Computed values

At the transition-state theory on HSE06-D3(BJ)//r2SCAN+rVV10 with a ωB97M-V cluster correction level, the reaction N-H* + SnCl4 → N-SnCl3* + HCl (first ligand exchange) on β-Si3N4(0001) with 6.0 NH2 and 6.0 NH per nm² (1.50 nm² cell) (remark: r2SCAN+rVV10 missed its lab check on barriers) shows a log10 of the reaction rate per free site (s⁻¹) from the gas phase at 1 Torr and 100 °C of -1.0, a log10 of the reaction rate per free site (s⁻¹) from the gas phase at 1 Torr and 200 °C of -0.8, a log10 of the reaction rate per free site (s⁻¹) from the gas phase at 1 Torr and 300 °C of -0.6 and a log10 of the reaction rate per free site (s⁻¹) from the gas phase at 1 Torr and 400 °C of -0.5.

According to transition-state theory on HSE06-D3(BJ)//r2SCAN+rVV10, the reaction O-H* + VCl4 → O-VCl3* + HCl (first ligand exchange) on silanol-terminated SiO₂(101) in the α-cristobalite structure, αOH = 4.9 OH/nm² (single silanols only) (1.63 nm² cell) (remark: r2SCAN+rVV10 missed its lab check on barriers) has a log10 of the reaction rate per free site in s⁻¹ from the gas at 1 Torr and 100 °C of 1.7, a log10 of the reaction rate per free site in s⁻¹ from the gas at 1 Torr and 200 °C of 1.3, a log10 of the reaction rate per free site in s⁻¹ from the gas at 1 Torr and 300 °C of 1.1, a log10 of the reaction rate per free site in s⁻¹ from the gas at 1 Torr and 400 °C of 0.9, a log k (base 10, s⁻¹) referenced to the adsorbed state, T = 100 °C of 5.4 and a log k (base 10, s⁻¹) referenced to the adsorbed state, T = 200 °C of 6.9.